DFT results

PBEsol+D3(BJ) gives a sheet of CdCl2 (cadmium dichloride) [#166] (layer number N = 1) an electron affinity of 4.0 eV.
PBEsol predicts that Si_P in Y2PCl3 [#123] (1/4 substitution) has a substitution energy of 1.9 eV.